{"formula": "germanium (100) surface in the 2×1 reconstruction with one hydrogen atom bonded to each dimer atom", "case": "surface Ge atom (bonded to 3 Ge, and to Si of the adsorbate; level with the adsorbate-free surface's top heavy atom) beside the adsorbed product of the step Ge-H* + SiCl4 → Ge-SiCl3* + HCl, surface coverage 0.78 nm⁻²", "xc": "r²SCAN+rVV10", "remark": "the product may have lower forms", "Ge-Ge bond length (min) [Å]": 2.45, "max. Ge-Ge bond distance [Å]": 2.50, "Ge–Si bond length to the adsorbate [Å]": 2.37}